Computed values

Within ωB97M-V/SMD//B3LYP-D4 with no outer waters, [Ru(C3H2O4)2(OH)(H2O)]2- in aqueous media (octahedral, doublet, ligand bound by 4 carboxyl O; ligand, in any protonation state: malonate) is found to have a partial charge on Ru from IAO population analysis of 1.30 e, a mean intrinsic atomic orbital charge per malonate ligand of -1.46 e, a q_IAO(H2O ligand) of 0.17 e, a net IAO charge on coordinated hydroxide of -0.56 e, a most positive IAO partial charge among the hydrogen atoms of 0.435 e and a Ru atomic spin density of 0.87.